## sinoite (Si2N2O), vacant Si site, charge +1, spin 1/2, about C1 symmetry, nucleus: N with 3 Si at 1.72 to 1.74 Å, 2.48 Å from the atom with the most spin
PBEsol on HSE06 geometries results
remark: the state is in doubt
isotropic part of the nitrogen-14 hyperfine tensor: 7.87 MHz
axial part b of the ¹⁴N hyperfine interaction (A∥ = a_iso + 2b): 13.1 MHz
¹⁴N quadrupole coupling constant e²qQ/h: -0.64 MHz
atomic spin population (Voronoi partitioning): 0.252 electrons

## β-Si3N4, Ti-H pair (Ti_Si–H_i), charge -2, spin 1/2, about Cs symmetry, nucleus: N with 2 Si at 1.69 Å and 1 Ti at 2.07 Å, 2.07 Å from the atom with the most spin
DD-PBE0 on HSE06 geometries results
isotropic part of the nitrogen-14 hyperfine tensor: -5.63 MHz
axial part b of the ¹⁴N hyperfine interaction (A∥ = a_iso + 2b): -0.53 MHz
¹⁴N quadrupole coupling constant e²qQ/h: 1.42 MHz
atomic spin population (Voronoi partitioning): 0.020 electrons

## GaN, B-N pair (B_Ga–N_i), charge +2, spin 1/2, about Cs symmetry, nucleus: N with 1 N at 1.39 Å and 2 Ga at 2.00 to 2.01 Å, 1.39 Å from the atom with the most spin, mean of 2 alike
PBEsol on HSE06 geometries results
isotropic part of the nitrogen-14 hyperfine tensor: 1.73 MHz
axial part b of the ¹⁴N hyperfine interaction (A∥ = a_iso + 2b): 6.61 MHz
¹⁴N quadrupole coupling constant e²qQ/h: 4.13 MHz
atomic spin population (Voronoi partitioning): 0.125 electrons

## AlN, Ge on the N site, charge +2, spin 3/2, about C3v symmetry, nucleus: N with 4 Al at 1.84 to 1.90 Å, 3.37 Å from the atom with the most spin, mean of 3 alike
DD-PBE0 on HSE06 geometries results
isotropic part of the nitrogen-14 hyperfine tensor: 2.43 MHz
axial part b of the ¹⁴N hyperfine interaction (A∥ = a_iso + 2b): 0.91 MHz
¹⁴N quadrupole coupling constant e²qQ/h: 0.21 MHz
atomic spin population (Voronoi partitioning): 0.049 electrons